First-principles data

* second transition state in the aqueous cleavage of the Si-O bond of Si(OSi(OH)3)F2-OSi(OH)3 (a cluster model of SiO2) by water (helped by H3PO4), 3 further explicit waters, etchant at 1 mol/L, associative path; at this point: H transfer: ωB97M-V/SMD//B3LYP-D4 Si-O Wiberg bond order (bond to the leaving group) 0.59, IAO partial charge of the central Si 1.99 e, leaving-oxygen IAO charge -1.04 e